DFT results

At the LAK on r2SCAN geometries level, an In atom (bonded to 6 O at 2.08 to 2.50 Å) in non-crystalline In-Ga oxide of metal composition In:Ga = 2:1 (defect-free, quenched sample 2) (remark: such values missed their lab check, which had only other elements; a learned potential made the glass) shows a C_Q (e²qQ/h) of ¹¹⁵In of 234 MHz.